First-principles data

At the GLLB-SC level, Sr3SSe2 (Immm) shows a theoretical lowest direct bandgap of 4.909 eV.
At the HSE06 level, ScAuS2 (P3m1) shows a theoretical lowest direct bandgap of 2.286 eV.